C at the grain boundary of a Σ7 (321)[-111] symmetric tilt bicrystal of bcc W, interstitial, 5.32 solute atoms per nm²
functional: r2SCAN + Landauer transport
remark: this method missed its lab check on pure metals' clean boundaries; the solute changed the boundary's structure; may not be converged
specific resistance added to the clean boundary's: 0.57 fΩ m²
specific resistance: 1.75 fΩ m²
mean electron reflection probability: 59.2 %
Landauer conductance per area: 0.3388 ×10¹⁵ S/m²

clean Si(100)-p(2×2) surface with asymmetric dimers, N atom (in C4H13N2Si; bonded to 2 C and Si) of reacted SiH(NMe2)3 (split into C4H13N2Si (on Si) and C2H6N (on Si)), coverage 0.85 per nm²
functional: HSE06 ΔSCF on r2SCAN+rVV10 geometries
remark: not checked against measurements; other products may be lower
core-level N 1s binding-energy shift (relative to N bonded to 2 C and Si in gaseous SiH(NMe2)3): 0.45 eV

LaPd2Si2 (lanthanum palladium silicide) in I4/mmm
functional: TASK
remark: not checked against measurements
product ρλ of resistivity and mean free path (constant mean free path, along a): 15.5 ×10⁻¹⁶ Ω m²
product ρλ of resistivity and mean free path (constant mean free path, along c): 8.61 ×10⁻¹⁶ Ω m²
product ρλ of resistivity and mean free path (constant mean free path, averaged over directions): 12.3 ×10⁻¹⁶ Ω m²

CCHCHC* dissociation to 2 CHC* on the Si termination of NbSi2(10-12)
functional: RPBE//rev-vdW-DF2
activation barrier from the adsorbed reactant: 1.63 eV

dissociative electron ionisation of an isolated Si(GeH3)Cl3 molecule into SiCl3⁺, neutral GeH3 and 2 outgoing electrons
functional: B2GP-PLYP-D3(BJ)//ωB97X-D3(BJ)
remark: not checked against measurements
thermochemical threshold energy at 0 K: 11.02 eV

antipolar orthorhombic (Pbca) Hf0.5Zr0.5O2 co-doped with 9.38 cat.% Al and 9.38 cat.% P, stress-free, one quasi-random Hf13Zr13Al3P3O64 cell
functional: r2SCAN+rVV10
mean Bader charge of Al: 2.59 e
mean Bader charge of Hf: 2.73 e
mean Bader charge of Zr: 2.68 e
mean Bader charge of P: 3.83 e
mean Bader charge of O: -1.40 e

Ru(C4H4O5)(H2O)4⁺ (aq), octahedral, doublet, ligand bound by 1 alcohol O and 1 carboxyl O, protonated at carboxyl O; ligand, in any protonation state: L-malate
functional: B3LYP-D4/C-PCM with 12 explicit outer waters
mean bond length from Ru to the ligand's alcohol O: 1.943 Å
mean bond length from Ru to the ligand's carboxyl O: 2.049 Å
mean bond length from Ru to water: 2.091 Å
number of hydrogen bonds donated to the outer waters: 8
number of hydrogen bonds accepted from the outer waters: 5

N on O's site in amorphous In-Ga-Zn oxide (In:Ga:Zn = 1:3:2), charge +1, as N bonded to an O, with O bonded to Ga at 1.94 Å, In at 2.37 Å, and N bonded to Zn at 1.89 Å, Ga at 1.91 Å, Zn at 2.09 Å
functional: DFT (r2SCAN)
remark: a learned potential made the glass
O-N bond length: 1.542 Å
highest harmonic wavenumber of the defect's atoms, with the host held: 766 cm-1
Bader charge of that O: -0.93 e
Bader charge of that N: -0.92 e

the reaction SiF* → F* + Si* on Ni/Si-terminated NiSi(010) (axes b < a < c)
functional: rev-vdW-DF2
F-Si distance in the transition state (breaking bond): 1.75 Å
magnitude of the transition state's imaginary frequency (rigid slab): 129 cm-1
net Bader charge on the adsorbate in the transition state: -0.08 e
zero-point correction to the forward barrier: -0.02 eV

cuprous oxide in Pn-3m, Si_i defect, in the growth that favours it most, with chemical potentials relative to the elements of -5.92 eV for Si
functional: r2SCAN with HSE06 band edges
remark: a lower state may be missing; not checked against measurements
formation energy with Fermi level at valence band top (charge +2): 6.34 eV
formation energy with Fermi level at valence band top (charge +1): 6.86 eV
formation energy with Fermi level at valence band top (charge 0): 7.44 eV
formation energy with Fermi level at valence band top (charge -1): 8.91 eV

Cu3Au-type HfIr3
functional: r2SCAN + SOC + Boltzmann transport
remark: the same calculation in r2SCAN missed its lab check
phonon-limited resistivity at 295 K: 13.1 μΩ cm
phonon-limited resistivity at 373 K: 16.8 μΩ cm
phonon-limited resistivity at 673 K: 30.7 μΩ cm

Be-doped polar orthorhombic ZrO2 (Pca2₁) with Be on 3.12% of cation sites and charge-compensating vacancies on 1.56% of O sites, (111) film at 0% biaxial strain, one quasi-random Zr31BeO63 cell, single domain, axis 1 the long one and 3 along the polarization as counted from fluorite
functional: r2SCAN+rVV10
remark: not checked against measurements; functionals disagree widely
piezoelectric constant d33,f of a clamped film (along its normal): -2.01 pm/V

amorphous In-Ga-O with In:Ga = 3:1, O atom (bonded to 3 In and 1 Ga; to 2 In and 1 Ga without the defect; 2.71 Å from the defect) at interstitial H (charge -1; as H on metal; nearest metals Ga at 1.5 Å, In at 2.3 Å, In at 2.5 Å, In at 3.3 Å and Ga at 3.4 Å)
functional: LAK on r2SCAN geometries
remark: such values missed their lab check; a learned potential made the glass; usually not the lowest form at this charge; includes a lasting rearrangement of the glass
quadrupole coupling C_Q of ¹⁷O: 3.28 MHz

Mo(CH3)Cp2Cl adsorbed on Mo(110)
functional: rev-vdW-DF2
remark: this method missed its lab check; some starts fell apart, so it may be short-lived
formation energy (against Mo(s), CH4(g), HCl(g) and H2(g)): 6.54 eV

oxygen interstitial in melt-quenched amorphous InGaZnO4 (270 K/ps), charge -2, as an oxide ion, with O bonded to Ga at 1.89 Å, Ga at 1.93 Å, Ga at 1.98 Å
functional: DFT (r2SCAN)
remark: a learned potential made the glass
highest harmonic wavenumber of the defect's atoms, with the host held: 622 cm-1
Bader charge of that O: -1.34 e

gas-phase reaction Si(nPr)Cl3 + H2O → SiCl3(OH) + C3H8
functional: ωB97M-V//PBE0-D3(BJ)
remark: not checked against measurements; the barrier from the reactants' complex may be much higher
activation enthalpy at 298 K (one step, from separated reactants): 187.5 kJ/mol
Gibbs energy of activation at 298 K and 1 bar (one step, from separated reactants): 234 kJ/mol
Gibbs energy of activation at 500 K and 1 bar (one step, from separated reactants): 266 kJ/mol
Gibbs energy of activation at 700 K and 1 bar (one step, from separated reactants): 298 kJ/mol

gas-phase reaction SOCl2 → SOCl + Cl
functional: a collision-limit estimate on ωB97M-V//PBE0-D3(BJ)
remark: not checked against measurements
log10 of an upper bound on the high-pressure rate constant in s⁻¹ (200 °C): -6.6
log10 of an upper bound on the high-pressure rate constant in s⁻¹ (300 °C): -2.5
log10 of an upper bound on the high-pressure rate constant in s⁻¹ (400 °C): 0.4

wurtzite gallium nitride in P63mc, nearest-neighbor Va_Ga–Si_Ga pair, charge +1, spin 3/2, about C1 symmetry, nucleus: Ga with 4 N at 1.92 to 1.98 Å, 4.75 Å from the atom with the most spin
functional: PBEsol on HSE06 geometries
remark: a state with opposed spins is lower; the ground state is unsure
quadrupole coupling eQVzz/h of ⁶⁹Ga: -15.6 MHz
net spin on the atom (in its Voronoi cell): -0.003 electrons

atomic Cl adsorbed on Si/Ti-terminated C54-TiSi2(131) (axes a < b < c)
functional: optB88-vdW//rev-vdW-DF2
remark: the same calculation in rev-vdW-DF2 missed its lab check
adsorption energy (negative if bound): -4.31 eV
formation energy (against HCl(g) and H2(g)): -2.11 eV

magnesium aluminate spinel, Co_Mg defect
functional: hybrid DFT (HSE06)
remark: less sure for a partly filled d or f shell; the host's gap may be too narrow; this method missed its lab check
transition level above valence band (+1/0): 1.92 eV
transition level below conduction band (+1/0): 5.26 eV
transition level above valence band (0/-1): 6.65 eV
transition level below conduction band (0/-1): 0.53 eV

otherwise H-covered diamond(001)-2×1, reaction Cl* + H* → HCl(g) (recombinative desorption) at the two atoms of one dimer (C-Cl and C-H), 1.01 nm² cell
functional: HSE06-D3(BJ)//r2SCAN+rVV10 with a ωB97M-V cluster correction
remark: r2SCAN+rVV10 missed its lab check on barriers; the products lie above the transition state; the saddle covers only part of the step
activation barrier: 3.00 eV
overall barrier (largest rise from any state to a later one, desorption included): 3.27 eV

the reaction Rh(cod)(Cp)* → Rh(cyclo[CCHCHCHCH])(cod)* + H* on Rh(111) precovered with 3.8 NH per nm², 1.57 nm² cell, cod: 1,5-cyclooctadiene
functional: r2SCAN+rVV10//rev-vdW-DF2
remark: the same calculation in rev-vdW-DF2 missed its lab check on clean surfaces' barriers; the slab's lower magnetic state isn't used
activation barrier from the adsorbed reactant: 0.13 eV

amorphous phase of In-Ga-Zn-O with 1:3:6 cation stoichiometry, O atom (bonded to 1 Ga and 2 Zn; 3.12 Å from the defect) at an O vacancy (charge 0; the missing O was bonded to 2 Ga and 2 Zn; nearest metals Ga at 1.4 Å, Ga at 1.6 Å, Zn at 2.1 Å, Zn at 2.5 Å and Zn at 3.3 Å)
functional: DFT (r2SCAN)
remark: such values missed their lab check; a learned potential made the glass
quadrupole coupling C_Q of ¹⁷O: 5.53 MHz
field-gradient asymmetry η: 0.47

scandium trialuminide in Pm-3m, germanium impurity atoms dissolved, rich limits set by the pure elements or spontaneous vacancies, ignoring other compounds
functional: DFT (r2SCAN)
remark: this method missed its lab check
equilibrium activation energy of diffusion by Al vacancies, from its most stable site (Al-rich): 2.45 eV
equilibrium activation energy of diffusion by Al vacancies, from its most stable site (Sc-rich): 1.79 eV